Within r²SCAN+rVV10, tin(100) on Sn-terminated strontium stannate (010) is found to have a spacing of 2.18 Å.
titanium nitride (001) on baddeleyite-type zirconia(−111) was studied in r²SCAN+rVV10, where its spacing equals 1.82 Å.
cobalt(0001) on lithium fluoride (110) was studied in r²SCAN+rVV10, where its spacing equals 2.43 Å.
titanium nitride (001) on YLF(112) was studied in r²SCAN+rVV10, where its spacing equals 1.96 Å.
Within r²SCAN+rVV10, strontium(111) on graphite-type carbon(0001) is found to have a spacing of 2.56 Å.
Ni(111) on Ni2Si(210) (Co2Si structure) was studied in r²SCAN+rVV10, where its spacing equals 1.77 Å.
palladium(001) on zinc oxide (10−10) was studied in r²SCAN+rVV10, where its spacing equals 1.91 Å.
scandium(0001) on lanthanum phosphate (010) was studied in r²SCAN+rVV10, where its spacing equals 1.54 Å.
iridium(111) on layered boron nitride-type boron nitride (0001) was studied in r²SCAN+rVV10, where its spacing equals 3.28 Å.
Within r²SCAN+rVV10, silver(001) on scandium phosphate (100) is found to have a spacing of 2.25 Å.
antimony(0001) on disilicon dinitride oxide (110) was studied in r²SCAN+rVV10, where its spacing equals 2.03 Å.
Within r²SCAN+rVV10, nickel monoaluminide (110) on YLF(101) is found to have a spacing of 2.06 Å.
Within r²SCAN+rVV10, silver(001) on tantalum pentoxide (111) is found to have a spacing of 2.04 Å.
Within r²SCAN+rVV10, silver(111) on magnesium silicon nitride (010) is found to have a spacing of 2.13 Å.
Within r²SCAN+rVV10, Co(0001) on LiGaO2(010) (β-NaFeO2 structure) is found to have a spacing of 1.44 Å.
lead(001) on zirconium silicate (101) was studied in r²SCAN+rVV10, where its spacing equals 2.63 Å.
cobalt(0001) on molybdenum monoboride (112) was studied in r²SCAN+rVV10, where its spacing equals 1.66 Å.
rhenium(0001) on bixbyite-type indium oxide (110) was studied in r²SCAN+rVV10, where its spacing equals 1.58 Å.
niobium(110) on ceria(111) was studied in r²SCAN+rVV10, where its spacing equals 1.40 Å.
Within r²SCAN+rVV10, Ni(001) on SrMoO4(001) (scheelite structure) is found to have a spacing of 1.58 Å.
rhodium(001) on lanthanum indate (100) was studied in r²SCAN+rVV10, where its spacing equals 1.51 Å.
Within r²SCAN+rVV10, cobalt(0001) on brookite-type titanium dioxide (110) is found to have a spacing of 1.54 Å.
Within r²SCAN+rVV10, palladium(111) on α-silicon nitride-type silicon nitride (10−10) is found to have a spacing of 1.89 Å.
Within r²SCAN+rVV10, indium(101) on scandium nitride (001) is found to have a spacing of 2.52 Å.